Calculated properties

Q: What does HSE06 hybrid DFT give for interstitial Fe in diamond cubic Si [Fd-3m] (charge 0, spin 1, about Td symmetry, nucleus: Fe with 10 Si at 2.39 to 2.74 Å, part of the defect and with the most spin) (remark: transition-metal guests' couplings missed their lab check; the orbital term is left out, and may be large)?
A: The principal ⁵⁷Fe hyperfine value (smallest in size) is -21.3 MHz, the principal ⁵⁷Fe hyperfine value (middle in size) is -21.3 MHz, the principal ⁵⁷Fe hyperfine value (largest in size) is -21.3 MHz and the core-polarization part of the isotropic ⁵⁷Fe hyperfine coupling is -37.9 MHz.